Computed values

* Hf3Nb5C5N3 [No. 38]: r2SCAN V/N 11.4 A^3/atom
* HfZr2WO8 [No. 115]: PBEsol V/N 10.6 A^3/atom